HSE06 hybrid DFT run on Ge₂Sn₅C (Pmm2, orthorhombic) finished: electronic density of states near the Fermi level (within about 0.2 eV) = 0.123 states/eV per atom
vdW-DF2 run on ScCdAg2 (P4mm) finished: electronic density of states near the Fermi level (within about 0.2 eV) = 0.795 states/eV per atom, average band velocity magnitude at EF = 3.259 10⁵ m/s
optB88-vdW run on Ti4Co3Cu (Pmmm) finished: electronic density of states near the Fermi level (within about 0.2 eV) = 1.116 states/eV per atom, electron spin polarization in an energy window around EF = 19.16 %, largest on-site spin moment = 0.665 μ_B
HSE06 hybrid DFT run on WRu3Si4 (R3), +2.25% shear strain between [11-20] and [1-100] finished: electronic density of states near the Fermi level (within about 0.2 eV) = 0.327 states/eV per atom, E_strain = 2.865 meV atom⁻¹, stress in shear = 3.053 GPa
MS-PBEl run on BaSrCuAg (F4̄3m, cubic), on the lattice of BaSrPdAg finished: electronic density of states near the Fermi level (within about 0.2 eV) = 0.764 states/eV per atom, average band velocity magnitude at EF = 4.907 10⁵ m/s
HISS run on Sc3AlO (Pmmm) finished: electronic density of states near the Fermi level (within about 0.2 eV) = 0.396 states/eV per atom
HISS+SOC run on Nb₅MoSn₂ (P4̄m2, tetragonal) finished: electronic density of states near the Fermi level (within about 0.2 eV) = 0.694 states/eV per atom
optB86b-vdW run on WAs₂ (C2/m, monoclinic) finished: electronic density of states near the Fermi level (within about 0.2 eV) = 0.386 states/eV per atom
OFR2 run on RuAgO₄ (I4̄, tetragonal) finished: electronic density of states near the Fermi level (within about 0.2 eV) = 0.660 states/eV per atom, electron spin polarization in an energy window around EF = 66.86 %, largest on-site spin moment = 0.445 μ_B
rMS-RPBEl run on ordered Zn₀.₇₅Mg₀.₂₅ (P6₃/mmc, hexagonal), on the lattice of Zn3Al finished: electronic density of states near the Fermi level (within about 0.2 eV) = 0.299 states/eV per atom
HSE06 hybrid DFT run on Ti6Cd2Cu (Fmmm) finished: electronic density of states near the Fermi level (within about 0.2 eV) = 0.347 states/eV per atom
AM05 run on Mg2Pd3Si (R-3m) finished: electronic density of states near the Fermi level (within about 0.2 eV) = 0.202 states/eV per atom
HISS run on CaInGe (P63/mmc) finished: electronic density of states near the Fermi level (within about 0.2 eV) = 0.295 states/eV per atom
r2SCAN meta-GGA run on NbRh₂Cu (Fm3̄m, cubic) finished: electronic density of states near the Fermi level (within about 0.2 eV) = 0.262 states/eV per atom, average band velocity magnitude at EF = 4.744 10⁵ m/s, unscreened plasma energy averaged over polarisation directions = 3.589 eV, direction-averaged ρλ = 20.83 10⁻¹⁶ Ω m²
DFT-LDA run on YPd₂Si₂ (I4/mmm, tetragonal) finished: electronic density of states near the Fermi level (within about 0.2 eV) = 0.490 states/eV per atom
HSE06 hybrid DFT run on Ga4N3Sb (Pm) finished: electronic density of states near the Fermi level (within about 0.2 eV) = 0.144 states/eV per atom
r2SCAN-L run on YCu₂Al₃ (P6/mmm, hexagonal) finished: electronic density of states near the Fermi level (within about 0.2 eV) = 0.246 states/eV per atom
rVV10 run on VZrCN (R3m) finished: electronic density of states near the Fermi level (within about 0.2 eV) = 0.487 states/eV per atom, average band velocity magnitude at EF = 3.702 10⁵ m/s
r2SCAN meta-GGA run on LaNi₂PO (Cmcm, orthorhombic) finished: electronic density of states near the Fermi level (within about 0.2 eV) = 0.441 states/eV per atom
rev-vdW-DF2 run on VWRhPt (Pmmm, orthorhombic) finished: electronic density of states near the Fermi level (within about 0.2 eV) = 0.565 states/eV per atom, average band velocity magnitude at EF = 5.710 10⁵ m/s
DFT (PBEsol) run on ScIrGa₂ (Cmcm, orthorhombic), at 4.5 GPa finished: electronic density of states near the Fermi level (within about 0.2 eV) = 0.585 states/eV per atom
BLYP run on TiCuZnAl (Pmmm) finished: electronic density of states near the Fermi level (within about 0.2 eV) = 0.772 states/eV per atom, average band velocity magnitude at EF = 3.372 10⁵ m/s
HSE06 hybrid DFT run on EuGe2-type BaSi₂, +1.5% biaxial strain in the (10-10) plane finished: electronic density of states near the Fermi level (within about 0.2 eV) = 0.188 states/eV per atom, average band velocity magnitude at EF = 6.044 10⁵ m/s, E_strain = 3.719 meV atom⁻¹, average in-plane stress (tensile positive) = 1.569 GPa
HSE12s+SOC run on HfV₂CN₂ (I4mm, tetragonal) finished: electronic density of states near the Fermi level (within about 0.2 eV) = 0.335 states/eV per atom